{"formula": "CH3CH(CH3)OH(ads) → CH3CH(CH3)O(ads) + H(ads) on the Ru(0001) surface", "xc": "r²SCAN+rVV10//rev-vdW-DF2", "remark": "the same calculation in rev-vdW-DF2 missed its lab check", "activation barrier from the adsorbed reactant [eV]": 0.75, "energy of the transition state relative to the gas-phase reactant [eV]": -0.36}
{"formula": "the reaction SiCl3* → SiCl2* + Cl* on Ir(111)", "xc": "RPBE//rev-vdW-DF2", "activation barrier from the adsorbed reactant [eV]": 0.53}
{"formula": "the reaction CH2NCH* → CH2NC* + H* on Cu(111)", "xc": "r²SCAN+rVV10//rev-vdW-DF2", "remark": "the same calculation in rev-vdW-DF2 missed its lab check", "activation barrier from the adsorbed reactant [eV]": 0.88}
{"formula": "the reaction CH2NC* → CH2* + CN* on Ru/Si-terminated CsCl-type RuSi(110)", "xc": "r²SCAN+rVV10//rev-vdW-DF2", "remark": "the same calculation in rev-vdW-DF2 missed its lab check", "activation barrier from the adsorbed reactant [eV]": 1.00}